Calculated properties

Task: estimate the PBEsol on r2SCAN geometries result for the model's 7 Ta atoms bonded to five N, one O and one Ta in the electrode in a stack of a-HfO$_2$ between two TaN(001) contacts (remark: atoms' shifts narrowly missed their lab check; one small model of the interface).
Answer: mean initial-state Ta 4f binding-energy shift (relative to the mean line inside the electrode) -0.08 eV, lowest initial-state Ta 4f binding-energy shift (relative to the mean line inside the electrode) -0.14 eV and highest initial-state Ta 4f binding-energy shift (relative to the mean line inside the electrode) -0.03 eV